Calculations on thermal ALD of Ru on Ru(10-11) from Ru(EtCp)(dmpd), then O2, then H2 (doses: 10 Pa for 2 s then 100 Pa for 10 s then 100 Pa for 10 s, with 5 s purges, dmpd: 2,4-dimethylpentadienyl) with a mean-field microkinetic model on RPBE//rev-vdW-DF2 (worse than guessing on published processes) (remark: this model missed its lab check; the model has no sink for the precursor's carbon, so any that stays limits growth; saturation is unsure, as dense layers rebuild the surface; etching; that may be false, as this functional puts deposition too far uphill; etching may be this functional's error) yield a net Ru GPC at 400 °C of -0.61 atoms/nm².